reaction AlH2(dmap)* → AlH(dmap)* + H* on Al-terminated NiAl(100), dmap: 1-dimethylamino-2-propoxide by rev-vdW-DF2 => transition-state Al–H bond length for the bond being broken 3.22 Å, magnitude of the imaginary vibrational wavenumber at the saddle point, slab kept rigid 181 cm-1, Bader charge on the adsorbate in the transition state (net) -1.51 e, ZPE correction to the forward barrier -0.08 eV
bond scission in adsorbed AlH(N(CH3)2) giving the adsorbates Al(N(CH3)2) and H on RuAl(110) with mixed Al/Ru termination by rev-vdW-DF2 => transition-state Al–H bond length for the bond being broken 2.50 Å, magnitude of the imaginary vibrational wavenumber at the saddle point, slab kept rigid 388 cm-1, Bader charge on the adsorbate in the transition state (net) 0.85 e, ZPE correction to the forward barrier -0.05 eV
reaction AlH3(N(CH3)3)* → AlH2(N(CH3)3)* + H* on Rh(111) precovered with 2.5 Me-amd per nm², 1.57 nm² cell, Me-amd: N,N'-dimethylacetamidinate by rev-vdW-DF2 => transition-state Al–H bond length for the bond being broken 2.03 Å, magnitude of the imaginary vibrational wavenumber at the saddle point, slab kept rigid 363 cm-1, Bader charge on the adsorbate in the transition state (net) 1.09 e, ZPE correction to the forward barrier -0.05 eV
reaction AlH(Me-amd)* → Al(Me-amd)* + H* on Cu(111), Me-amd: N,N'-dimethylacetamidinate by rev-vdW-DF2 => transition-state Al–H bond length for the bond being broken 1.95 Å, magnitude of the imaginary vibrational wavenumber at the saddle point, slab kept rigid 242 cm-1, Bader charge on the adsorbate in the transition state (net) 0.70 e, ZPE correction to the forward barrier -0.06 eV